Computed values

formula & space group & functional & remark & energy of mixing from Cd4HgSeTe4 and Mg4HgSeTe4 in the Imm2 structure [meV/atom] \\
\hline
Mg3CdHgSeTe4 & Cm & DFT-LDA & doubtful: it includes the strain energy of another functional's geometry & -3.631 \\